First-principles data

ordered Hg0.8Zn0.2Se (R3m), (0001) plane strained biaxially by +1%
functional: Stillinger-Weber (force field)
energy relative to the unstrained cell: 1.575 meV/atom
mean in-plane stress, positive in tension: 0.934 GPa

beta-Ga2O3, (100) plane strained biaxially by +3%
functional: GFN1-xTB (tight binding)
energy relative to the unstrained cell: 6.515 meV/atom
mean in-plane stress, positive in tension: 2.530 GPa

Zr2NiZnGe2 (Immm), -2.4% biaxial strain in the (010) plane
functional: PET-MAD-S 1.6 (machine-learned potential)
energy relative to the unstrained cell: 15.40 meV/atom
mean in-plane stress, positive in tension: -6.476 GPa

ordered MgS0.25Se0.75 (Pm), uniaxial [001] strain of -3.6%
functional: vdW-DF-cx
energy relative to the unstrained cell: 4.310 meV/atom
uniaxial stress, positive in tension: -1.374 GPa

lead zirconium tin oxide Pb2ZrSnO6 (R3m), -2.25% strain along the [0001] axis, no transverse cell relaxation
functional: CHGNet 0.3.0+D3(BJ) (machine-learned potential)
energy relative to the unstrained cell: 3.968 meV/atom
uniaxial stress, positive in tension: -4.095 GPa

zinc selenide ZnSe, (001) plane strained biaxially by +2.4%
functional: PET-MAD-S 1.6 (machine-learned potential)
energy relative to the unstrained cell: 6.506 meV/atom
mean in-plane stress, positive in tension: 1.838 GPa

indium gallium aluminum nitride InGaAl2N4 (P3m1), (11-20) plane strained biaxially by +2%
functional: SevenNet-0 (machine-learned potential)
energy relative to the unstrained cell: 9.947 meV/atom
mean in-plane stress, positive in tension: 6.466 GPa

Cd4SSe2Te (P3m1), (0001) plane strained biaxially by +0.5%
functional: r²SCAN
energy relative to the unstrained cell: 0.229 meV/atom
mean in-plane stress, positive in tension: 0.392 GPa